Computed values

r²SCAN with HSE06 band edges run on Tm on InAs(110) (remark: this method failed a lab check: a barrier's change between two contacts on one III–V crystal; this method failed a lab check: a barrier's change between two nitrides or other such compounds on Si or Ge; 4f levels left out) finished: electron barrier = -0.462 eV, hole barrier = 0.711 eV
r²SCAN run on Nb3Mo5 (space group Im-3m) finished: work of adhesion to Ru(0001) by r2SCAN = 4.31 J/m², wetting ratio with Ru(0001) by r2SCAN = 0.766
r²SCAN+rVV10 with HSE06 band edges run on cubic K2SiF6 (111)/rhombohedral MgPdF6 (0001) heterointerface finished: valence offset (film less substrate) = -0.126 eV, conduction offset (film less substrate) = 5.84 eV
r²SCAN with HSE06 band edges run on Ta3Y on an a-HfO2 substrate (remark: a learned potential made the glass; doubtful) finished: hole barrier = 4.50 eV
r²SCAN with HSE06 band edges run on AuRe on amorphous SiO2 (remark: a learned potential made the glass; doubtful) finished: hole barrier = 4.77 eV
r²SCAN+rVV10 run on tetragonal Cu2CdGeTe4 (103) on a hexagonal MoS2 (0001) substrate finished: work of separation = 0.252 J/m², shortest distance across = 2.28 Å, interface dipole = 0.114 eV
r²SCAN+rVV10 run on orthorhombic YGe (001) on a cubic TiC (100) substrate finished: work of separation = 1.90 J/m², shortest distance across = 1.94 Å, contact potential = -1.35 eV
r²SCAN+rVV10 run on hexagonal BN (0001) on a cubic Si (110) substrate, coincidence cell 3 finished: work of separation = 0.257 J/m², shortest distance across = 3.36 Å, interface dipole = -0.458 eV
HSE06 with r²SCAN's spin-orbit shift run on Mo0.25W0.75S2/PtTeS heterobilayer finished: calculated lower sheet's gap = 1.23 eV, calculated upper sheet's gap = 2.05 eV
r²SCAN+rVV10 run on cubic Cu (111) on a tetragonal AgGaS2 (101) substrate (remark: this method failed a lab check: work of separation) finished: work of separation = 1.48 J/m²
r²SCAN+rVV10 with HSE06 band edges run on Ia-3 Mg3P2(110) on Fd-3m ZnGa2O4(110) finished: valence offset (film less substrate) = 2.39 eV, conduction offset (film less substrate) = 0.199 eV
r²SCAN+rVV10 run on Fm-3m Al(110) on F-43m CuI(110) (remark: this method failed a lab check: work of separation) finished: work of separation = 0.835 J/m²
r²SCAN+rVV10 run on VTe5 (space group Cmcm) finished: largest atomic moment = 1.61 μB, magnetisation = 0.00 T, size of the spin polarisation at Fermi level = 0.00 %, lead of parallel spins over the best other order = -10 meV per magnetic atom
r²SCAN+rVV10 run on rhombohedral Bi (0001) on a hexagonal Hf (0001) substrate, coincidence cell 3 finished: work of separation = 1.57 J/m², shortest distance across = 2.87 Å, contact potential = -0.798 eV
r²SCAN+rVV10 run on orthorhombic GeSe (100) on a cubic BeTe (110) substrate finished: work of separation = 0.260 J/m², shortest distance across = 3.46 Å, interface dipole = 0.151 eV
r²SCAN+rVV10 with HSE06 band edges run on cubic LiI (100)/monoclinic As2Se3 (010) heterointerface finished: valence offset (film less substrate) = -0.502 eV, conduction offset (film less substrate) = 2.50 eV
r²SCAN+rVV10 run on hexagonal Hf (0001) on a cubic BaS (100) substrate, coincidence cell 2 (remark: this method failed a lab check: work of separation) finished: work of separation = 1.11 J/m²
r²SCAN+rVV10 with HSE06 band edges run on tetragonal AuBr (001)/monoclinic Ga2O3 (100) heterointerface finished: valence offset (film less substrate) = 2.06 eV, conduction offset (film less substrate) = 0.395 eV
r²SCAN+rVV10 with HSE06 band edges run on TaN (10-10) [P-62m] on hexagonal Al5C3N (0001) (remark: this method failed a lab check: a barrier's change between two metals on one substrate) finished: electron barrier = 0.557 eV, hole barrier = 1.74 eV
r²SCAN+rVV10 with HSE06 band edges run on orthorhombic Ag3Sn (100) on cubic ZrO2 (111) (remark: this method failed a lab check: a barrier's change between two metals on one substrate) finished: electron barrier = 1.25 eV, hole barrier = 3.75 eV
r²SCAN+rVV10 with HSE06 band edges run on rhombohedral KPrO2 (10-14)/cubic SrTiO3 (110) heterointerface (remark: 4f levels left out) finished: valence offset (film less substrate) = 1.17 eV, conduction offset (film less substrate) = 2.86 eV
r²SCAN run on MnCoGa (space group P-3m1) finished: strain at the best simple match to Si(001) = 10.8 %
r²SCAN run on GaNbF6 (space group R-3), (2-1-16) surface finished: surface energy = 0.0 J/m2
DD-r²SCANH with spin-orbit coupling run on Ag2GaAlTe4 (space group I-4) finished: excess of the least direct gap over the band gap by DD-r2SCANH = 0.00 eV